Computed values

GGA-PBEsol run on hexagonal MoPb2 in P6_222, No. 180 finished: density ρ = 13.14 g/cc, average nearest-neighbor distance = 2.948 angstrom, a = 5.447 angstrom, unit-cell edge length c = 7.527 angstrom, average distance from the Pb site to its 10 nearest neighbors = 3.075 angstrom